Computed values

PBEsol on r2SCAN+rVV10 geometries run on free-standing (010) slab of polar orthorhombic (Pca21) Hf0.5Zr0.5O2 with 6 cation layers, polar axis c, Hf and Zr in alternate planes, 2×1 cell, bare, doped with 1 La for Hf and 1 interstitial H per 53 Å² cell, dopants in the middle layers (remark: not checked against measurements; the doped film is only metastable; includes a lasting rearrangement of the host) finished: solution energy E_sol referenced to h-La2O3, H2O and m-HfO2 = -0.494 eV per La, unsigned change in vacuum-level step relative to the undoped film = 0.39 eV